[r2SCAN+rVV10] amorphous Si79B21 oxynitride with 64% N (remark: a learned potential made the glass): density ρ = 2.723 g/cc, Young's modulus = 172 GPa, mean coordination of the cations = 3.78, average bond length = 1.665 Å, formation energy per atom = -1.59 eV atom⁻¹
[r2SCAN+rVV10] ZrO2-HfO2-Al2O3 glass (molar ratio 59.7:29.8:10.5) (remark: a learned potential made the glass): density ρ = 6.268 g/cc, Young's modulus = 141 GPa, mean coordination of the cations = 6.13, average bond length = 2.078 Å, formation energy per atom = -3.60 eV atom⁻¹
[r2SCAN+rVV10] Se48Ge46In6 glass (remark: a learned potential made the glass): density ρ = 4.925 g/cc, Young's modulus = 34.4 GPa, mean coordination number ⟨r⟩ = 3.13, average bond length = 2.518 Å, formation energy per atom = -0.160 eV atom⁻¹
[r2SCAN+rVV10] Te69Se22Ga9 glass (remark: a learned potential made the glass): density ρ = 5.420 g/cc, Young's modulus = 20.6 GPa, mean coordination number ⟨r⟩ = 2.40, average bond length = 2.690 Å, formation energy per atom = -0.0329 eV atom⁻¹
[r2SCAN+rVV10] amorphous Zr65Ti35 oxide (remark: a learned potential made the glass): density ρ = 4.975 g/cc, Young's modulus = 135 GPa, mean coordination of the cations = 6.33, average bond length = 2.073 Å, formation energy per atom = -3.54 eV atom⁻¹
[r2SCAN meta-GGA] Cu66B17Ni17 glass (remark: a learned potential made the glass): density ρ = 8.425 g/cc, mean coordination number ⟨r⟩ = 11.8, average bond length = 2.443 Å, formation energy per atom = 0.0830 eV atom⁻¹
[r2SCAN+rVV10] In2O3-ZnO-HfO2 glass (molar ratio 56.2:29.7:14.1) (remark: a learned potential made the glass): density ρ = 6.982 g/cc, Young's modulus = 112 GPa, mean coordination of the cations = 5.44, average bond length = 2.130 Å, formation energy per atom = -1.94 eV atom⁻¹
[r2SCAN+rVV10] SiO2-BaO-La2O3 glass (molar ratio 79.8:16.6:3.6) (remark: a learned potential made the glass): density ρ = 3.207 g/cc, Young's modulus = 59.1 GPa, mean coordination of the cations = 4.68, average bond length = 2.004 Å, formation energy per atom = -3.10 eV atom⁻¹
[r2SCAN+rVV10] Al2O3-MgO glass (molar ratio 75.4:24.6) (remark: a learned potential made the glass): density ρ = 3.137 g/cc, Young's modulus = 151 GPa, mean coordination of the cations = 4.55, average bond length = 1.835 Å, formation energy per atom = -3.19 eV atom⁻¹
[r2SCAN+rVV10] SiO2-B2O3 glass (molar ratio 68.4:31.6) (remark: a learned potential made the glass): density ρ = 2.037 g/cc, Young's modulus = 37.4 GPa, mean coordination of the cations = 3.51, average bond length = 1.517 Å, formation energy per atom = -2.76 eV atom⁻¹
[r2SCAN+rVV10] amorphous Sn70In30 oxide (remark: a learned potential made the glass): density ρ = 6.598 g/cc, Young's modulus = 122 GPa, mean coordination of the cations = 5.76, average bond length = 2.090 Å, formation energy per atom = -1.75 eV atom⁻¹
[r2SCAN+rVV10] Hf0.55Al0.26Ba0.19O1.1N0.39 glass (remark: a learned potential made the glass): density ρ = 7.198 g/cc, Young's modulus = 110 GPa, mean coordination of the cations = 5.68, average bond length = 2.238 Å, formation energy per atom = -2.96 eV atom⁻¹
[r2SCAN+rVV10] Al2O3-MgO-B2O3-SiO2 glass (molar ratio 48.8:27.2:11.2:12.8) (remark: a learned potential made the glass): density ρ = 2.880 g/cc, Young's modulus = 119 GPa, mean coordination of the cations = 4.33, average bond length = 1.792 Å, formation energy per atom = -3.06 eV atom⁻¹
[r2SCAN+rVV10] amorphous Zr42Al32Bi26 oxide (remark: a learned potential made the glass): density ρ = 5.887 g/cc, Young's modulus = 102 GPa, mean coordination of the cations = 5.57, average bond length = 2.096 Å, formation energy per atom = -2.95 eV atom⁻¹
[a learned potential] Si0.69Ta0.31O1.79N0.24 glass: density ρ = 3.858 g/cc, atomic number density = 65.58 atoms/nm³, average cation CN = 4.321
[a learned potential] Se57.8Te27.2Si15 glass: density ρ = 4.192 g/cc, atomic number density = 29.85 atoms/nm³, average coordination = 2.342
[r2SCAN+rVV10] Al2O3-SiO2-P2O5 glass (molar ratio 27.6:50.7:21.6) (remark: a learned potential made the glass): density ρ = 2.354 g/cc, Young's modulus = 68.3 GPa, mean coordination of the cations = 4.08, average bond length = 1.649 Å, formation energy per atom = -2.86 eV atom⁻¹
[a learned potential] Se42.9As27Ge18Te12.1 glass: density ρ = 4.394 g/cc, atomic number density = 32.03 atoms/nm³, average coordination = 2.655
[r2SCAN meta-GGA] Ta40W60 glass (remark: a learned potential made the glass): density ρ = 17.52 g/cc, mean coordination number ⟨r⟩ = 12.8, average bond length = 2.930 Å, formation energy per atom = 0.265 eV atom⁻¹
[r2SCAN meta-GGA] Co86P14 glass (remark: a learned potential made the glass): density ρ = 8.361 g/cc, mean coordination number ⟨r⟩ = 12.3, average bond length = 2.493 Å, formation energy per atom = -0.0357 eV atom⁻¹
[a learned potential] Al2O3-Ta2O5-SiO2 glass (molar ratio 64.2:19.3:16.5): density ρ = 4.121 g/cc, atomic number density = 78.16 atoms/nm³, average cation CN = 4.626
[r2SCAN+rVV10] amorphous Ge50Si14Se36 (remark: a learned potential made the glass): density ρ = 4.521 g/cc, Young's modulus = 46.9 GPa, mean coordination number ⟨r⟩ = 3.29, average bond length = 2.437 Å, formation energy per atom = -0.0548 eV atom⁻¹
[r2SCAN meta-GGA] Fe85B15 glass (remark: a learned potential made the glass): density ρ = 7.419 g/cc, mean coordination number ⟨r⟩ = 12.2, average bond length = 2.500 Å, formation energy per atom = 0.0642 eV atom⁻¹
[r2SCAN+rVV10] amorphous Al59Hf28Zr13 oxide (remark: a learned potential made the glass): density ρ = 5.699 g/cc, Young's modulus = 166 GPa, mean coordination of the cations = 5.48, average bond length = 1.968 Å, formation energy per atom = -3.43 eV atom⁻¹
[r2SCAN+rVV10] amorphous Al67Zr33 oxide (remark: a learned potential made the glass): density ρ = 4.137 g/cc, Young's modulus = 154 GPa, mean coordination of the cations = 5.29, average bond length = 1.945 Å, formation energy per atom = -3.37 eV atom⁻¹
[r2SCAN+rVV10] Al2O3-TiO2-HfO2 glass (molar ratio 24.2:46:29.8) (remark: a learned potential made the glass): density ρ = 5.201 g/cc, Young's modulus = 138 GPa, mean coordination of the cations = 5.38, average bond length = 1.945 Å, formation energy per atom = -3.37 eV atom⁻¹
[r2SCAN+rVV10] Hf0.57La0.43O1.13N0.44 glass (remark: a learned potential made the glass): density ρ = 7.986 g/cc, Young's modulus = 109 GPa, mean coordination of the cations = 6.00, average bond length = 2.289 Å, formation energy per atom = -3.13 eV atom⁻¹
[r2SCAN+rVV10] amorphous In60Zn27Ga13 oxide (remark: a learned potential made the glass): density ρ = 6.372 g/cc, Young's modulus = 106 GPa, mean coordination of the cations = 5.07, average bond length = 2.090 Å, formation energy per atom = -1.75 eV atom⁻¹
[r2SCAN+rVV10] Te38Ge26Ag20Sb16 glass (remark: a learned potential made the glass): density ρ = 6.374 g/cc, Young's modulus = 36.1 GPa, mean coordination number ⟨r⟩ = 4.06, average bond length = 2.797 Å, formation energy per atom = 0.0560 eV atom⁻¹
[a learned potential] Al2O3-SiO2-Ta2O5 glass (molar ratio 39.4:54:6.6): density ρ = 3.106 g/cc, atomic number density = 74.51 atoms/nm³, average cation CN = 4.297
[r2SCAN+rVV10] Si0.8La0.15Zr0.05O1.06N0.57 glass (remark: a learned potential made the glass): density ρ = 3.505 g/cc, Young's modulus = 120 GPa, mean coordination of the cations = 4.54, average bond length = 1.915 Å, formation energy per atom = -2.40 eV atom⁻¹
[r2SCAN+rVV10] In2O3-Al2O3-SiO2 glass (molar ratio 54.6:30.6:14.8) (remark: a learned potential made the glass): density ρ = 5.494 g/cc, Young's modulus = 119 GPa, mean coordination of the cations = 5.15, average bond length = 2.023 Å, formation energy per atom = -2.36 eV atom⁻¹